First-principles data

Calculations on Ca2 H6 Ru1 (Fm-3m) with PBEsol+DMFT yield a calculated band gap of 2.76 eV.

Calculations on Sn1 Zr2 (101) (I4/mcm) (8.7 Å film) with DFT-HSE06 yield a density of states within about 0.2 eV of the Fermi level of 0.537 states/eV per atom.

Calculations on a Ru atom occupying a Si lattice site in akimotoite (magnesium metasilicate) (R-3) (1 in 14) with r2SCAN+D3(BJ) yield a substitution energy of 6.50 eV.

With DFT (LDA), we obtain for a (11-20) film of CuCoS2 (about 12 Å thick (on the ordered crystal's own axes), with Cd for the outermost Co) a density of states within about 0.2 eV of the Fermi level of 0.518 states/eV per atom.

Calculations on calcium pyroantimonate (Ca<sub>2</sub>Sb<sub>2</sub>O<sub>7</sub>) (Fd-3m) with DFT-r2SCAN yield a lattice constant a of 10.34 Å. Experimentally, it has a = 10.32 Å (pyrochlore).

With DFT-PBEsol, we obtain for ordered In<sub>0.25</sub>Al<sub>0.75</sub>P<sub>0.75</sub>As<sub>0.25</sub> (Pm) a calculated band gap of 1.54 eV.

With DFT-HSE06, we obtain for a Cd atom occupying an Ag lattice site in Ag1 Au2 (Fddd) (1 in 8) a density of states within about 0.4 eV of the Fermi level of 0.246 states/eV per atom.

With DFT-r2SCAN, we obtain for Lu substituting for Y in Y3Rh2NiIn3 (P31m) (1 in 9) a substitution energy of 0.08 eV.

Calculations on a nanosheet of Mo4 Nb1 S1 Se9 with MGGAC yield a density of states within about 0.4 eV of the Fermi level of 0.373 states/eV per atom.

With DFT-PBEsol, we obtain for In1 Sc2 Se1 (11-20) (P6<sub>3</sub>/mmc) (7.3 Å film) a work function of 3.22 eV.

Calculations on the (001) surface of MgV2O6 (C2/c) (8.1 Å film) with OFR2 yield an electron affinity of 5.20 eV.

With DFT-HSE06, we obtain for the (010) surface of InAlTe3 (Cc) (19.3 Å film) a mean distance to the nearest neighbour of 2.617 Å, a distance between the film's outermost nuclei of 18.15 Å and a shortest distance between two atoms of 2.511 Å.

Calculations on Ag1 Se1 Te1 Y1 (Cmm2) with DFT-HSE06 yield a calculated widest gap near the Fermi level of 1.381 eV and a calculated gap between filled and empty levels of 1.381 eV.

With HISS, we obtain for Al2 Cu1 Ni2 Ti1 (010) (Amm2) (6.3 Å film) a work function of 4.57 eV.

Calculations on a neutral Se vacancy (next to 1 Cd and 3 Hg) in Cd6HgS5Se2 (R3m) (42-atom cell) with DFT-HSE06 yield a calculated widest gap near the Fermi level of 1.537 eV and a calculated gap between filled and empty levels of 1.537 eV.

With PET-OMat-S (machine-learned potential), we obtain for Ca4Zn4As3PH4 (Cm) a bulk modulus of 54 GPa.